Cd2Sn2SbAs3 (C2, monoclinic) by HSE → calculated energy gap 0.18 eV
Ni3O4 (Cmmm) by r2SCAN+U → total magnetic moment per atom 0.00 μ_B/atom
Mo2SeS3 (P21/m, monoclinic) by the Wannier-Mott model (on r2SCAN's masses and permittivity) (remark: by the Wannier-Mott model) → calculated electron–hole binding energy counted in the optical gap E_opt 0.04 eV
silver tin arsenide Ag3SnAs7 (P21/m, monoclinic) by r²SCAN → cell volume per atom 23.4 Å³/atom
strontium bismuth sulfide Sr2Bi2S5 (Pnma, orthorhombic) by r2SCAN+rVV10 → cell volume per atom 25.9 Å³/atom
Ti-Rh compound TiRh4 (I4/m, tetragonal), (121) slab by r²SCAN → WF 4.79 eV
Nb-Fe-Al compound Nb2Fe3Al (P63/mmc, hexagonal), (10-10) slab by r²SCAN → WF 4.27 eV
zirconium cobalt germanide ZrCoGe (Pnma, orthorhombic), (210) slab by r²SCAN → WF 4.17 eV
BaGeTeO6 (P312, trigonal), start: r²SCAN by G₀W₀@r2SCAN → smallest vertical quasi-particle gap at the G₀W₀ level with an r²SCAN reference 6.27 eV, r2SCAN-based G0W0 direct–fundamental gap difference 0.16 eV
Hf16Ta8C23F (Cm, monoclinic), without spin polarization by r²SCAN → calculated energy gap 0.00 eV
HgGeSb2 (I-42d), (101) surface by r2SCAN+rVV10 → WF 4.48 eV
Cd2TeSe (P-4m2, tetragonal), carriers: electrons by HSE06 with spin-orbit coupling where it matters, at 300 K → m*_DOS,e (HSE06) 0.10 m₀
yttrium iridium oxide Y3IrO6 (R-3, rhombohedral) by r²SCAN → shear modulus 37 GPa, Young's modulus E 99 GPa
Lu2GeTe (I41/amd, tetragonal) by r2SCAN+rVV10 → volumetric mass density 8.96 g/cc, energy relative to competing phases 57 meV/atom, cohesive energy per atom 5.15 eV per atom, density of states at the Fermi level 0.11 per eV per atom
vanadium aluminum carbide V3AlC2 (P63/mmc, hexagonal) by r²SCAN → degree of elongation of the equilibrium particle shape 1.17, flatness of the crystal's equilibrium form 1, Wulff area ratio A_{hkl}/A_total for the dominant form 41 %, weighted surface energy γ̄ (Wulff shape) 2.387 J/m2, 5 nm particle formation energy -0.399 eV per atom, sphericity of the Wulff shape 0.92
platinum boride Pt4B3 (C2/c, monoclinic) by r²SCAN → E_form -0.18 eV per atom
Be15NiO16 (P1) by r²SCAN → bulk modulus B 218 GPa
Fe-Zn compound Fe3Zn4 (I4/mmm, tetragonal), (001) slab, slab: large by r²SCAN → adsorption energy E_ads of F at the r2SCAN level -0.925 eV
Ba-Ca-Au compound Ba3Ca2Au3 (Cmcm, orthorhombic) by r²SCAN → cell volume per atom 35.0 Å³/atom
Cr-Au compound CrAu5 (Cmmm, orthorhombic) by r²SCAN → mean E_vac for a set of vacancies 0.63 eV
calcium nickel phosphide Ca2Ni6P3 (P-62m, hexagonal) by r²SCAN → volumetric mass density 5.67 g/cc, energy relative to competing phases 53 meV/atom, cohesive energy per atom 4.54 eV per atom, density of states at the Fermi level 0.40 per eV per atom
zirconium niobium carbide Zr4NbC5 (R-3m, rhombohedral) by r²SCAN → total magnetic moment per atom 0.00 μ_B/atom
magnesium cadmium selenide MgCdSe2 (P-4m2, tetragonal), Ag substitutional on Cd by r2SCAN+rVV10, against HSE06's band edges → acceptor ionization energy 1.07 eV, distance of the deepest charge transition level from the closer band edge 1.07 eV, defect emission peak energy 1.17 eV, classical carrier capture barrier ΔE_b 1.36 eV
Li2V2Si2O9 (Pbcn, orthorhombic) by r2SCAN+U → bulk modulus B 107 GPa
BaP2 (P21/c) by HSE → calculated smallest direct gap 1.15 eV, calculated E_gap with SO coupling 1.15 eV
Mg3CdSe4 (P-43m) by HSE → calculated smallest direct gap 3.03 eV
titanium germanide TiGe2 (P6222, hexagonal) by r²SCAN → shear modulus 100 GPa, Young's modulus E 236 GPa
Sn2GeSi (I-42d, tetragonal) by HSEsol → calculated energy gap 0.76 eV
Hf-Ti-Ir compound HfTiIr (Imma, orthorhombic), (013) slab by r²SCAN → surface energy 2.51 J/m2
RhSi2O(PO4)3 (P321, trigonal), (11-22) slab by r²SCAN (remark: may be polar) → surface energy 1.59 J/m2
platinum boride Pt13B2 (P-1, triclinic), interstitial Co atom by r²SCAN → relaxation volume of one Co interstitial -0.1 Å^3, M_tot(host cell + one Co atom) − M_tot(host cell) 2.62 μB
Li2MgCl4 (Imma) by evGW0 from r2SCAN → E_g^dir (evGW₀) 9.17 eV